First-principles data

- ordered Ge₀.₅Si₂.₅N₄ (I4̄, tetragonal), point defect Sb_Si (site 2 of 2), on 1 of 10 sublattice sites: revPBE net spin moment of the cell 1 μB, largest spin moment on one atom 0.364 μB
- ordered Sn₀.₅Si₀.₅O₂ (Cmmm, orthorhombic), point defect Ag_Si, on 1 of 4 sublattice sites: DFT-PBE net spin moment of the cell 0.914 μB, largest spin moment on one atom 0.264 μB
- marcasite FeTe₂, point defect v_Fe[0], 24-site supercell: DFT-PBE (remark: doubtful) net spin moment of the cell 0.622 μB
- Zn₂Cd₂S₃Se (P3m1, trigonal), point defect P_S (next to 3 Cd and 1 Zn), 8.33% P-doped: DFT-PBEsol (remark: doubtful: the moment doesn't fit the electron count, so bands are partly filled on this k-mesh) net spin moment of the cell 0.556 μB, largest spin moment on one atom 0.121 μB
- BiSeI (Pnma, orthorhombic), point defect S_I, on 1 of 8 sublattice sites: r2SCAN+rVV10 net spin moment of the cell 1 μB, largest spin moment on one atom 0.443 μB
- SrCaSi (strontium calcium silicide) (Pnma, orthorhombic), point defect As_Si, 25% As-doped: B3LYP (remark: doubtful) net spin moment of the cell 0.167 μB, largest spin moment on one atom 0.010 μB
- ordered Zr₀.₂₅Ti₀.₇₅O₂ (P2/m, monoclinic), point defect N_O (site 1 of 4), on 1 of 16 sublattice sites: DFT-PBE net spin moment of the cell 1 μB, largest spin moment on one atom 0.482 μB
- Ruddlesden–Popper Sr3Ti2O7 (I4/mmm), neutral Ti vacancy, 24-atom cell: DFT-PBEsol net spin moment of the cell 4 μB, largest spin moment on one atom 0.634 μB